First-principles data

bare Cu(100) surface, ordered monolayer of the phosphonic acid C18H39O3P (R-PO(OH)2 → RPO3* + H2, R = octadecyl), 3.94 molecules per square nanometre, with 1 in the computational cell / rev-vdW-DF2 (remark: this kind of calculation missed its lab check; such tilts were far too large) / chain tilt angle from the surface normal: 44 °
bare Mo(110) surface, ordered monolayer of the phosphonic acid C4H11O3P (R-PO(OH)2 → RPO3* + H2, R = butyl), 4.77 molecules per square nanometre, with 1 in the computational cell / rev-vdW-DF2 (remark: this kind of calculation missed its lab check; such tilts were far too large) / chain tilt angle from the surface normal: 40 °